Computed values

Q: What does DFT (PBEsol) give for Ta2Zr2Si3Ge (Pm)?
A: The mean distance from Zr to its 12 nearest neighbours is 2.946 Å.